Calculated properties

We ran PBE on B2Ca3Pt7 in R-3m and found that its magnetic moment is 0.00 μ_B/atom.
We ran HSE06 on double perovskite Cl6Cs2KSc and found that its theoretical minimum direct band gap is 5.70 eV.
When Mn3Ni4Cu2Ga3 in Immm is calculated with r2SCAN, the theoretical E_gap is 0.00 eV.
When Cs2SiF6 in Fm-3m is calculated with HSE06, the theoretical E_gap is 9.07 eV.